First-principles data

We ran r2SCAN on HSE06 geometries on the Ca–Si complex (Ca_Zr–Si_Zr) in monoclinic ZrO2 (charge -1, spin 1/2, about C1 symmetry, nucleus: Zr with 7 O at 2.03 to 2.24 Å, 2.22 Å from the atom with the most spin) (remark: this charge is never the stable one) and found that its e²qQ/h (⁹¹Zr) is 28.1 MHz and its Voronoi atomic spin population ρ is -0.007 electrons.